crystal  case  theory  remark  log10 of the backward rate constant in site⁻¹ s⁻¹ at 300 °C and unit coverages
the reaction SiCl4* → SiCl3* + Cl* on Mo(111)  -  harmonic transition-state theory on rev-vdW-DF2  this method missed its lab check on barriers; it probably has a faster way to split; no saddle, as the path falls straight to the products; a reactant or product has no intact minimum; further bonds break past the saddle  -12.0
reaction Si3H8* → SiH3SiH2* + SiH3* on Si-terminated NiSi2(111) precovered with 1.7 PF3 per nm²  1.15 nm² cell  harmonic transition-state theory on r2SCAN+rVV10//rev-vdW-DF2  the same calculation in rev-vdW-DF2 missed its lab check on clean surfaces' barriers; an adsorbed state may be short-lived; only an estimate, as no saddle converged  -6.4
dissociation of Rh(cyclo[C(CHCH3)CHCHCHCH])(COD)* into Rh(COD)* and cyclo[C(CHCH3)CHCHCHCH]* on the Rh(211) surface  cod: 1,5-cyclooctadiene  harmonic transition-state theory on RPBE//rev-vdW-DF2  -  -0.7
surface reaction SiH3SiH2SiH2(a) → SiH3SiH2(a) + SiH2(a) on (Sc,Si)-terminated ScSi(010) in the c < a < b axis convention  -  harmonic transition-state theory on optB88-vdW//rev-vdW-DF2  the same calculation in rev-vdW-DF2 missed its lab check on barriers  3.4